Simulation summary

| Crystal | Space group | Method | Average Bader charge of K [e] | Average Bader charge of Ce [e] | Average Bader charge of Br [e] |
|---|---|---|---|---|---|
| KCe2Br6 | C2/m | r²SCAN+U | 0.87 | 1.82 | -0.75 |